Computed values

LAK on r2SCAN geometries gives an O atom (bonded to 2 In and 1 Ga; 3.28 Å from the defect) at an O vacancy (charge 0; the missing O was bonded to 1 In and 2 Ga; nearest metals In at 1.7 Å, Ga at 1.8 Å, Ga at 2.5 Å, Ga at 3.3 Å and In at 3.4 Å) in a-In-Ga-O (cation ratio In:Ga = 2:1) (remark: such values missed their lab check; a learned potential made the glass; includes a lasting rearrangement of the glass) a ¹⁷O QCC (C_Q) of 5.69 MHz. rev-vdW-DF2 predicts that bulk solid Mn(CO)4(NO) (molecular crystal, space group C2/c, Z = 2 in the primitive cell) (remark: this method missed its lab check on differences between like compounds; the crystal's bond lengths may be wrong, to judge by measurements) has a vibrational zero-point energy of the vapour relative to the solid of -2.6 kJ mol⁻¹.